AuS3SrY in #63 by GGA-PBEsol -> calculated energy band gap 1.53 eV